First-principles data

Task: estimate the r2SCAN+rVV10 result for the reaction Si-C + HBr → Si-Br + H-C of one molecule with one Si-C bond in amorphous Si40C44H60 (SiC:H, [H] = 42 at.%) (at one 1.88 Å bond picked as typical, with the attacked Si bonded to 3 C and 1 Si, and the leaving C to 2 H and 2 Si at angles of 101°, 113° and 116° to the bond) (remark: not checked against measurements; the glass is a bond-switching model).
Answer: reactant complex energy with respect to the isolated molecule and the empty glass 1.65 eV

Task: estimate the DD-PBE0 on HSE06 geometries result for the copper–indium complex (Cu_i–In_Hf) in monoclinic hafnium(IV) oxide (P21/c, #14) (charge -1, spin 1/2, about C1 symmetry, nucleus: Cu with 3 O at 1.96 to 2.27 Å, 1 In at 2.58 Å and 3 Hf at 2.58 to 2.76 Å, part of the defect and with the most spin) (remark: this charge is never the stable one).
Answer: net unpaired spin inside the atomic Voronoi polyhedron 0.264 electrons

Task: estimate the harmonic transition-state theory on optB88-vdW//rev-vdW-DF2 result for C2H4* → CH2CH* + H* on Si/Ti-terminated Ti5Si3(0001) (remark: the same calculation in rev-vdW-DF2 missed its lab check on barriers; the program warned about an electronic state).
Answer: log10(kf/s⁻¹) at 200 °C 5.5, log10(kf/s⁻¹) at 300 °C 6.8, log10(kf/s⁻¹) at 400 °C 7.7, log10 of the reverse rate coefficient in s⁻¹ per surface site at 300 °C, for unit coverages of the reacting species -2.9 and log10 of the fraction of gas-phase collisions with the surface that lead to reaction at 300 °C 0.0

Q: What does HSE06 give for B on C's site next to Be on Si's site in 4H-SiC (P63mc) (in its lowest form at each charge) (remark: the pair may not be bound; not checked against measurements)?
A: The change in charged-state formation energy at EF = VBM, q = -3, hydrostatic ΔV/V = -1.5% is 102 meV, the change in charged-state formation energy at EF = VBM, q = -3, hydrostatic ΔV/V = +1.5% is -107 meV, the ΔE_form (+2% biaxial strain, (001) plane, q = -3, EF at VBM) is -568 meV, the change in defect formation energy at -1% strain under uniaxial stress along [100] for charge state -3, most favorable orientation, Fermi level at the VBM is -155 meV and the change in defect formation energy at +1% strain under uniaxial stress along [100] for charge state -3, most favorable orientation, Fermi level at the VBM is -166 meV.

Task: estimate the HSE06 result for V_O–H complex near the a-Al2O3/a-SiO2 interface (a-SiO2 side of interface 1, d = 0.5 Å) (remark: one site in one model; includes a wider rearrangement of the stack; an unsure charge correction; this method missed its lab check).
Answer: E(+1/-1) − EV, with EV of amorphous Al2O3 4.22 eV

Task: estimate the r²SCAN result for the vacancy–hafnium complex (V_N–Hf_Al) in AlN (aluminium nitride) (most favourable atomic arrangement for each defect charge) (remark: not checked against measurements).
Answer: relaxation volume for q = +1, EF at the VBM 5.4 Å³, Ω_rel for q = +1 with EF at the conduction-band minimum 12.2 Å³, rate of change of the formation energy with equibiaxial tensile strain in (001), charge +1, Fermi level at the top of the valence band -82 meV/%, minimum ∂E_form/∂ε over orientations, uniaxial tension along [100] with lateral relaxation, charge state +1, Fermi level at Ev -72 meV/% and max. dE_f/dε over orientations (uniaxial stress ∥ [100], tensile ε > 0, q = +1, EF = E_VBM) -8 meV/%

Task: estimate the r²SCAN result for tantalum at an interstitial site in IrO2 (iridium(IV) oxide) (P42/mnm, #136) (remark: not checked against measurements).
Answer: dissolution energy of Ta, referenced to bulk Ta -0.24 eV

Task: estimate the TASK result for C interstitial defect in the vicinity of the nitrided SiO2/4H-SiC{0001} polar-face interface (2.2 Å into the amorphous SiO2 from interface 2, the C face, (000-1), of 4H-SiC against nitrided SiO2, bonded to 1 O + 1 Si at charge +2, bonded to 1 O + 2 Si at charge -2) (remark: one site in one model; a metastable level in HSE06; includes a wider rearrangement of the stack; the same calculation in HSE06 missed its lab check).
Answer: (+1/0) charge transition level above the VBM of 4H-SiC 0.27 eV

Task: estimate the r²SCAN result for a Ga atom (neighbours O at 1.85, 1.87 and 1.88 Å; H at 1.60 Å; nearest metal Ga at 3.06 Å; 1.6 Å from the defect) at an O vacancy holding one H (charge +1; as H on metal; the missing O was bonded to 1 In and 2 Ga; nearest metals Ga at 1.8 Å, Ga at 1.9 Å, In at 2.1 Å, Ga at 3.0 Å and Ga at 3.3 Å) in a-InGaO (In:Ga = 1:2) (remark: not checked against measurements; a learned potential made the glass; without the cell's charged background, about 0.2 eV higher per unit of positive charge; with the core hole its sign may differ).
Answer: initial-state chemical shift of the Ga 1s binding energy from its mean in the defect-free film 0.47 eV and defect-induced initial-state shift in the Ga 1s binding energy of the same atom 0.42 eV

Q: What does PBEsol on r2SCAN geometries give for an interstitial Sc in fluorinated silica glass (SiOF) containing 7% F (total charge +3, EF halfway between the band edges, sample mean over cells with the metal at each cell's lowest-energy site) (remark: not checked against measurements; the glass is a bond-switching model)?
A: The E_sol (ref. bulk Sc) is 2.08 eV and the solution energy relative to a free Sc atom is -2.46 eV.

Task: estimate the r²SCAN result for an In atom (bonded to 5 O; 3.63 Å from the defect) at interstitial H (charge +1; as a hydroxyl; nearest metals Ga at 2.5 Å, In at 2.6 Å, Ga at 2.6 Å, In at 2.7 Å and In at 2.8 Å) in amorphous In-Ga-Zn-O (In:Ga:Zn = 3:2:1) (remark: not checked against measurements; a learned potential made the glass; without the cell's charged background, about 0.2 eV higher per unit of positive charge; with the core hole its sign may differ).
Answer: initial-state chemical shift of the In 1s binding energy from its mean in the defect-free film 0.36 eV and defect-induced initial-state shift in the In 1s binding energy of the same atom 0.10 eV

Task: estimate the DD-r2SCAN result for a vacancy of O next to a vacancy of O in HfZrO4 (Pc) (on the O site with 2 Hf + 2 Zr neighbours at a mean 2.19 Å and the O site with 2 Hf + 2 Zr neighbours at a mean 2.19 Å, net spin 0 μB at charge 0 and 1 μB at charge -1, in a metastable form at charge 0) (remark: one charge is never the lowest (negative U)).
Answer: mass-weighted lattice relaxation ΔQ between the 0 and -1 charge states 2.00 amu^½ Å and largest shift in atomic position between the relaxed 0 and -1 charge states 0.12 Å

Task: estimate the r²SCAN result for a Ga atom (bonded to 5 O; 3.97 Å from the defect) at an O vacancy (charge +2; the missing O was bonded to 3 Ga; nearest metals Ga at 1.9 Å, Ga at 2.6 Å, Ga at 2.8 Å, Ga at 3.0 Å and Ga at 3.0 Å) in a-GaZnO (Ga:Zn = 5:1) (remark: such values missed their lab check; a learned potential made the glass; includes a lasting rearrangement of the glass).
Answer: C_Q(⁷¹Ga) -15.7 MHz and electric field gradient asymmetry parameter 0.35

Task: estimate the DD-PBE0 on HSE06 geometries result for the indium–iron complex (In_Ga–Fe_Ga) in beta-gallium sesquioxide (C2/m, #12) (charge 0, spin 5/2, on the Ga site with 6 O at a mean 2.00 Å and the Ga site with 6 O at a mean 2.00 Å, about C1 symmetry, nucleus: In with 6 O at 2.08 to 2.19 Å, part of the defect, 3.1 Å from the atom with the most spin).
Answer: e²Qq/h of ¹¹⁵In 104 MHz and net unpaired spin inside the atomic Voronoi polyhedron 0.002 electrons

Q: What does r2SCAN+rVV10 give for cubic zinc-blende AlN with 8.33% of the cations substituted by Mg and 8.33% by Sn (zero external stress, random alloy modelled by one Al40Mg4Sn4N48 SQS) (remark: not checked against measurements)?
A: The energy referenced to the wurtzite polymorph is 30.7 meV per formula unit.

Task: estimate the r2SCAN+rVV10 result for substitutional defect Ru_Te in an unsupported 2H-MoTe2 sheet one monolayer thick.
Answer: thermodynamically stable charge state with the Fermi level at mid-gap 0.00 e